{"compound": "Ti3Mo2Al2C3", "space_group": "R3m", "system": "neutral Al vacancy (next to 6 Al and 6 Ti), 40-atom cell, from the pure elements", "method": "r2SCAN+D3(BJ)", "formation enthalpy [eV]": 3.41}
{"compound": "YPtSi", "space_group": "Pnma", "system": "neutral native yttrium interstitial, 24 atoms per supercell, pure elements as reference", "method": "HSE", "remark": "doubtful: it includes the strain energy of another functional's geometry", "formation enthalpy [eV]": 4.94}
{"compound": "BaLa2S4", "space_group": "Cmcm", "system": "neutral sulfur monovacancy (next to 3 La), 28 atoms per supercell, pure elements as reference", "method": "SevenNet-0 (machine-learned potential)", "formation enthalpy [eV]": 3.41}
{"compound": "Ge7C", "space_group": "P-43m", "system": "neutral germanium monovacancy (next to 4 Ge), 32-site supercell, μ_C at the C-rich limit", "method": "MACE-MPA-0 (machine-learned potential)", "formation enthalpy [eV]": 1.16}
{"compound": "La4Rh3", "space_group": "I-43d", "system": "neutral lanthanum antisite on the rhodium site, 28-site supercell, μ_La at the La-rich limit", "method": "HSE", "remark": "doubtful: it includes the strain energy of another functional's geometry", "formation enthalpy [eV]": 1.51}
{"compound": "Ga3BN2As2", "space_group": "Cm", "system": "neutral native arsenic interstitial, 32 atoms per supercell, pure elements as reference", "method": "r²SCAN", "formation enthalpy [eV]": 3.28}
{"compound": "Ni3InSnSe2", "space_group": "R-3m", "system": "neutral selenium monovacancy, 28 atoms per supercell, pure elements as reference", "method": "r2SCAN+SOC", "formation enthalpy [eV]": 2.18}
{"compound": "La5Pd2Au", "space_group": "I4/mcm", "system": "neutral lanthanum monovacancy (14-fold site), 32 atoms per supercell, pure elements as reference", "method": "GGA-PBEsol", "formation enthalpy [eV]": 1.19}
{"compound": "Zr5C2N3", "space_group": "I4/mmm", "system": "neutral C vacancy, 50-atom cell, from the pure elements", "method": "r²SCAN", "formation enthalpy [eV]": 1.58}
{"compound": "ZrMoS2Te2", "space_group": "P3m1", "system": "neutral sulfur monovacancy (next to 3 Zr), 24 atoms per supercell, pure elements as reference", "method": "SevenNet-0 (machine-learned potential)", "remark": "doubtful: it includes the strain energy of another functional's geometry", "formation enthalpy [eV]": 3.05}
{"compound": "K2TlSbCl6", "space_group": "R3", "system": "neutral chlorine monovacancy (site 1 of 2), 30 atoms per supercell, pure elements as reference", "method": "mBEEF", "remark": "doubtful: it includes the strain energy of another functional's geometry", "formation enthalpy [eV]": 2.86}
{"compound": "Ti6InBi", "space_group": "Amm2", "system": "neutral bismuth monovacancy, 32 atoms per supercell, pure elements as reference", "method": "GGA-PBEsol", "formation enthalpy [eV]": 3.70}
{"compound": "HfCu4Al", "space_group": "F-43m", "system": "neutral hafnium antisite on the copper site, 48 atoms per supercell, pure elements as reference", "method": "HSE", "remark": "doubtful: it includes the strain energy of another functional's geometry", "formation enthalpy [eV]": 2.16}
{"compound": "NiCo2S4", "space_group": "Fd-3m", "system": "neutral S vacancy, 28-atom cell, from the pure elements", "method": "r²SCAN", "formation enthalpy [eV]": 2.72}
{"compound": "BaGa2Si2", "space_group": "Cmcm", "system": "neutral gallium monovacancy, 30 atoms per supercell, pure elements as reference", "method": "r2SCAN+rVV10", "formation enthalpy [eV]": 2.07}
{"compound": "Nb2WS5Se", "space_group": "Cm", "system": "neutral niobium monovacancy, 36 atoms per supercell, pure elements as reference", "method": "r2SCAN+D3(BJ)", "formation enthalpy [eV]": 6.63}